crystal & symmetry & functional & remark & optical absorption edge at 1 μm⁻¹ (direct transitions only) [eV] & calculated absorption threshold measured from the band-gap energy [eV] & optical absorption edge at 10 μm⁻¹ (direct transitions only) [eV] & 589 nm absorption coefficient due to k-conserving transitions [per μm] & photovoltaic efficiency limit of a 0.5 μm film from direct optical transitions [%] \\
\hline
H2 O6 S1 Th1 & Pnma & r²SCAN shifted to the HSE06 gap & - & 7.44 & 0.09 & 7.56 & 0.00 & 0.0 \\
Au1 Br2 Cs4 I1 & P2/m & r²SCAN+rVV10 shifted to the HSE06 gap & - & 4.01 & 0.11 & 4.08 & 0.00 & 0.0 \\
Bi2MnSnO6 & R3 & r²SCAN+U shifted to the HSE06 gap & - & 3.63 & 0.32 & 3.96 & 0.00 & 0.9 \\
C2 Fe1 Mg1 O6 & P$\bar{1}$ & r²SCAN+U shifted to the HSE06 gap & - & 4.73 & 0.72 & 6.44 & 0.00 & 0.0 \\
Ca3 O18 Sc2 Se6 & R$\bar{3}$c & r²SCAN shifted to the HSE06 gap & - & 5.48 & 0.10 & 5.64 & 0.00 & 0.0 \\
Cs3Fe2S4 & Pnma & r²SCAN+rVV10 shifted to the HSE06 gap & - & 2.76 & 0.05 & 2.88 & 0.00 & 7.4 \\
C$_{48}$H$_{20}$Cl$_{4}$ & P$\bar{1}$ & r²SCAN+rVV10 shifted to the HSE06 gap & - & 2.76 & 0.09 & 2.76 & 0.00 & 6.0 \\
Bi2 Hf1 Ni1 O6 & P2$_{1}$/c & r²SCAN+U shifted to the HSE06 gap & - & 3.98 & 0.08 & 4.29 & 0.00 & 0.0 \\
F1 Mo1 O4 Tb1 & P2$_{1}$/c & r²SCAN shifted to the HSE06 gap & 4f levels left out & 5.40 & 0.12 & 5.47 & 0.00 & 0.0 \\
C$_{10}$H$_{8}$ClMnN$_{3}$O$_{2}$ & P$\bar{1}$ & r²SCAN+rVV10 shifted to the HSE06 gap & - & 3.60 & 0.15 & 4.69 & 0.00 & 0.6 \\
Au1 Cl2 Tl1 & R$\bar{3}$m & r²SCAN+rVV10 shifted to the HSE06 gap & - & 3.84 & 0.56 & 3.94 & 0.00 & 0.1 \\
Na2TiCl4 & Pbam & r²SCAN+U shifted to the HSE06 gap & - & 3.95 & 1.00 & 6.25 & 0.00 & 0.6 \\
Cl5 Na1 Tl4 & C2/m & r²SCAN+rVV10 shifted to the HSE06 gap & - & 3.47 & 0.18 & 4.03 & 0.00 & 1.3 \\
At2 V1 & P$\bar{3}$m1 & r²SCAN+rVV10 shifted to the HSE06 gap & - & 3.47 & 0.10 & 3.71 & 0.00 & 1.3 \\
Cl7 Mo1 O1 Se1 & P$\bar{1}$ & r²SCAN+U+rVV10 shifted to the HSE06 gap & - & 2.75 & 0.09 & 3.39 & 0.00 & 7.5 \\
C$_{10}$H$_{16}$Cu$_{3}$N$_{10}$Zn & P$\bar{1}$ & r²SCAN+rVV10 shifted to the HSE06 gap & - & 5.19 & 1.60 & 5.37 & 0.00 & 0.0 \\
C10H7CuN7O & P-1 & r²SCAN+rVV10 shifted to the HSE06 gap & - & 3.81 & 0.01 & 6.29 & 0.00 & 0.1 \\
C$_{17}$H$_{16}$OS & P$\bar{1}$ & r²SCAN+rVV10 shifted to the HSE06 gap & - & 4.52 & 0.10 & 5.25 & 0.00 & 0.0 \\
B2 Ba1 O6 Po1 & R$\bar{3}$ & r²SCAN shifted to the HSE06 gap with spin–orbit coupling & - & 3.87 & 0.00 & 3.94 & 0.00 & 0.1 \\
Al3 B4 La1 O12 & R32 & r²SCAN shifted to the HSE06 gap & - & 7.44 & 0.34 & 8.02 & 0.00 & 0.0 \\
F1 Ge1 N1 & Cmc2$_{1}$ & r²SCAN+rVV10 shifted to the HSE06 gap & - & 4.66 & 0.18 & 6.21 & 0.00 & 0.0 \\
C17H16INO2 & P21 & r²SCAN+rVV10 shifted to the HSE06 gap & - & 3.93 & 0.15 & 4.39 & 0.00 & 0.1 \\
NH4NaNi3(P2O7)2·2H2O & C2/c & r²SCAN+U shifted to the HSE06 gap & - & 5.99 & 0.19 & 7.36 & 0.00 & 0.0 \\
F6 K1 Tl3 & I4/m & r²SCAN shifted to the HSE06 gap & - & 4.70 & 0.19 & 4.81 & 0.00 & 0.0 \\